{"compound": "Mn3FeGe2", "space_group": "Ibam", "method": "DFT (r2SCAN)", "V/N [Å3/atom]": 14.6}
{"compound": "V₂SrO₅", "space_group": "Pmmn", "method": "r2SCAN+U", "formation energy of a surface O vacancy [eV]": 4.40}
{"compound": "Ti11Se4", "space_group": "C2/m", "method": "DFT (r2SCAN)", "E_f [eV/atom]": -0.75}
{"compound": "Zn₄Pt₂U", "space_group": "P4₂/mnm", "method": "DFT (r2SCAN)", "V/N [Å3/atom]": 16.9}
{"compound": "AgTe₂", "space_group": "Pa3̄", "method": "r2SCAN+rVV10, harmonic", "lowest Γ-point optical phonon frequency (r2SCAN, negative if imaginary) [1/cm]": 42, "highest optical phonon frequency at the Gamma point calculated with r2SCAN without LO/TO splitting [1/cm]": 183, "DFT (r2SCAN) frequency of the lowest-lying period-doubling lattice mode (imaginary taken as negative) [1/cm]": 30, "r2SCAN most negative phonon frequency (0 if no imaginary modes) [1/cm]": 0, "maximum phonon energy ħω_max (r²SCAN) [1/cm]": 183, "r²SCAN mean phonon frequency [1/cm]": 88}
{"compound": "GaTa₃C", "space_group": "Cmcm", "system": "dilute solid solution of cobalt", "method": "DFT (r2SCAN)", "dilute heat of solution of Co [eV]": 0.62, "enthalpy of dissolution per Co atom at saturation [eV]": 1.31, "ΔV per Co atom [Å^3]": -2.1}
{"compound": "Ga₃AgPm", "space_group": "I4̄m2", "method": "r2SCAN+rVV10", "remark": "4f moments left out", "magnetic moment per atom [μB/atom]": 0.00}
{"compound": "SrAs2", "space_group": "P21/m", "method": "r2SCAN+rVV10", "lowest antisite pair formation energy [eV]": 2.63}
{"compound": "Ga₇Cu₈SbO₁₆", "space_group": "P1", "method": "DFT (r2SCAN)", "V/N [Å3/atom]": 12.0}
{"compound": "La₄GeTe₃", "space_group": "Cmmm", "method": "r2SCAN+rVV10", "elongation of the Wulff shape": 1.01, "flatness of the equilibrium crystal shape": 1.01, "surface area fraction of the dominant form on the equilibrium crystal shape [%]": 66, "Wulff-shape surface energy Σγ_hkl A_hkl/ΣA_hkl [J m-2]": 0.66, "formation energy of a 5 nm nanoparticle [eV/atom]": -1.504, "sphericity of the Wulff shape": 0.81}
{"compound": "chalcopyrite NaPN₂(110) surface", "method": "DFT (r2SCAN)", "surface energy σ [J m-2]": 1.55}
{"compound": "ZnSb₄N₆H₁₈S₇", "space_group": "P1̄", "method": "a fit to the RPA's screening (on r2SCAN's bands)", "range-separation parameter of the model dielectric function [Å⁻¹]": 1.18}
{"compound": "Al₂Fe₃Ge(112̄0) surface", "space_group": "P3̄m1", "system": "non-spin-polarized", "method": "r2SCAN+rVV10", "WF [eV]": 4.79}
{"compound": "LaGeBO₅ (LBGO)", "space_group": "P3₁21", "method": "an optimally tuned hybrid (PBE-based, with a spin-orbit correction)", "offset of the lowest direct gap above the band gap, calculated with the optimally tuned hybrid [eV]": 0.00}
{"compound": "Ga₂₀La₁₂O₄₇Te(011̄) surface", "space_group": "P1", "method": "DFT (r2SCAN)", "remark": "may be polar", "surface energy σ [J m-2]": 1.33}
{"compound": "chalcopyrite silver aluminum ditelluride", "system": "neutral Al vacancy, Al-rich regime", "method": "r2SCAN+rVV10", "E_f [eV]": 3.29}